Simulation summary

HSE06 ΔSCF on r²SCAN+rVV10 geometries gives a surface O atom (bonded to 2 La, and to Zr of the adsorbate; 0.2 Å below the adsorbate-free surface's top heavy atom; one of 2 alike) beside the adsorbed product of the step O-H* + O-Zr(NEtMe)3* → (O)2Zr(NEtMe)2* + HNEtMe (earlier: Zr(NEtMe)4 binds at O-H and loses NEtMe as HNEtMe) on (0001)-oriented hexagonal La2O3 with a hydroxylated surface carrying 10.0 OH sites per nm² (θ = 0.83 nm⁻²) (remark: its lab check passed, but had no case like this; one of several forms of this termination; the surface is metastable, as it has a lower form; the product may have lower forms; a little less sure, as it converged slowly) an O 1s core ionization energy (relative to the vacuum level of the surface with no adsorbate, calibrated using one experimental peak) of 532.38 eV. HSE06 ΔSCF on r²SCAN+rVV10 geometries gives a surface O atom (bonded to H and 2 Al, and to Fe of the adsorbate; donating 2 H bonds to O; 0.1 Å above the adsorbate-free surface's top heavy atom) beside the adsorbed product of the step Fe(CO)5 → Fe(CO)4* + CO on hydroxylated (0001) surface of α-Al2O3 with a bridging OH density of 15.3 nm⁻² (θ = 0.73 nm⁻²) (remark: its lab check passed, but had no case like this; the product may have lower forms; less sure, as electrons probably drifted into a level that the hole pulls down) an O 1s core ionization energy (relative to the vacuum level of the surface with no adsorbate, calibrated using one experimental peak) of 535.77 eV and an EB(O 1s) − EB(substrate O 1s) of 1.61 eV. r²SCAN ΔSCF on r²SCAN+rVV10 geometries gives a surface O atom (bonded to H and Ga, and to Ti of the adsorbate; donating an H bond to O; 1.4 Å below the adsorbate-free surface's top heavy atom) beside the adsorbed product of the step O-Ti(OiPr)3* + H2O → O-Ti(OH)(OiPr)2* + iPrOH (earlier: Ti(OiPr)4 binds at O-H and loses OiPr as iPrOH) on a-InGaZnO4 functionalized with OH at 6.9 groups/nm² (θ = 0.86 nm⁻²) (remark: its lab check passed, but had no case like this; one small patch, and a learned potential made the glass; the surface is metastable, as it has a lower form; the product may have lower forms) an O 1s core ionization energy (relative to the vacuum level of the surface with no adsorbate, calibrated using one experimental peak) of 536.17 eV, an EB(O 1s) − EB(substrate O 1s) of 1.62 eV, an initial-state O 1s chemical shift referenced to the substrate signal of 0.60 eV and a relaxation contribution to the O 1s chemical shift with respect to the substrate peak of 1.02 eV. PBEsol ΔSCF on r²SCAN+rVV10 geometries gives an O atom (bonded to S, and to Hf of the surface) of intact adsorbed SO2 on a-HfO2 functionalized with OH at 6.7 groups/nm² (θ = 0.84 nm⁻²) (remark: its lab check passed, but had no case like this; one small patch, and a learned potential made the glass) an O 1s core ionization energy (relative to the vacuum level of the surface with no adsorbate, calibrated using one experimental peak) of 535.73 eV and an EB(O 1s) − EB(substrate O 1s) of 1.22 eV.